Simulation summary

According to r2SCAN+rVV10, a 4-atom Sn cluster on monolayer 1T-PtSe2 (lowest heaped or upright form) (remark: the program warned about an electronic state) has a shortest Sn-Sn distance within the cluster of 2.87 Å, a shortest distance to a surface Se atom of 2.97 Å, a net Bader charge on the cluster of 1.00 e, a net Hirshfeld spin moment on the cluster of 0.3 μB and an adhesion energy against the free cluster frozen in this shape (positive if bound) of 2.25 eV. At the r2SCAN+rVV10 level, a 2-atom Sn cluster on clean beta-phase Si3N4(0001) (lowest flat-lying form) (remark: the surface is metastable, as it has a lower form) shows a shortest Sn-Sn distance within the cluster of 3.10 Å, a shortest distance to a surface N atom of 2.13 Å, a net Bader charge on the cluster of 1.28 e, a net Hirshfeld spin moment on the cluster of 0.0 μB and an adhesion energy against the free cluster frozen in this shape (positive if bound) of 6.30 eV. According to r2SCAN+rVV10, Sn_4 on monolayer h-BN (lowest heaped or upright form) has a shortest Sn-Sn distance within the cluster of 2.82 Å, a shortest distance to a surface B atom of 3.69 Å, a net Bader charge on the cluster of 0.05 e, a net Hirshfeld spin moment on the cluster of 0.0 μB and an adhesion energy against the free cluster frozen in this shape (positive if bound) of 0.36 eV. According to r2SCAN+rVV10, a 6-atom Sn cluster on Si(111), with one CH3 on each top Si atom (lowest heaped or upright form) has a shortest Sn-Sn distance within the cluster of 2.87 Å, a shortest distance to a surface H atom of 3.28 Å, a net Bader charge on the cluster of 0.05 e, a net Hirshfeld spin moment on the cluster of 0.0 μB and an adhesion energy against the free cluster frozen in this shape (positive if bound) of 0.47 eV. According to r2SCAN+rVV10, Sn_6 cluster supported on a WS2 monolayer (lowest flat-lying form) (remark: the flat form isn't level) has a shortest Sn-Sn distance within the cluster of 2.78 Å, a shortest distance to a surface S atom of 2.91 Å, a net Bader charge on the cluster of 0.47 e, a net Hirshfeld spin moment on the cluster of 0.0 μB and an adhesion energy against the free cluster frozen in this shape (positive if bound) of 1.41 eV. At the r2SCAN+rVV10 level, a 3-atom Sn cluster on TiN(111), with a full layer of F in the places of the next N (lowest flat-lying form) (remark: an idealized termination) shows a shortest Sn-Sn distance within the cluster of 2.83 Å, a shortest distance to a surface F atom of 3.32 Å, a net Bader charge on the cluster of 0.11 e, a net Hirshfeld spin moment on the cluster of 2.1 μB and an adhesion energy against the free cluster frozen in this shape (positive if bound) of 0.42 eV.